Simulation summary

In experiments on PdS2 (Pbca), the density is 4.75 g/cm³. 1T-palladium disulfide was studied in r2SCAN+D3(BJ), where its lattice parameter a equals 3.556 Å, its unit-cell edge length c equals 4.766 Å, its volumetric mass density equals 5.428 g/cm^3, its nearest-neighbor distance averaged over all atoms equals 2.392 Å and its average distance from S to its 3 nearest neighbors equals 2.392 Å.
A neutral vacancy on the Ba sublattice in Ba2AuIn4Ge3 (P-4m2, No. 115) (30-atom simulation cell) was studied in PBEsol (remark: doubtful: it relaxed to a cell whose proportions differ from the given one's by over 8%), where its electronic density of states near the Fermi level (within about 0.4 eV) equals 0.402 states/eV per atom.